DFT results

DFT (LDA) run on zinc blende AlN with Zn on 12.5% of the cation sites and Hf on 12.5% of the cation sites, stress-free, one quasi-random Al36Zn6Hf6N48 cell (remark: not checked against measurements) finished: energy referenced to the wurtzite polymorph = 24.1 meV per formula unit
ωB97M-V//r2SCAN+rVV10 run on fluorinated monoclinic HfO2(-111), with 18.3 F per nm², ligand transfer F* + SiHCl(CH3)2 → Cl* + SiHF(CH3)2, which hands Cl to a top Hf atom (originally bonded to 5 F and 3 O), 1.31 nm² cell (remark: not checked against measurements; the ligand ends on another atom; the starting site has a lower form; the surface is metastable, as it has a lower form) finished: overall reaction energy, separated reactants to separated products = 0.03 eV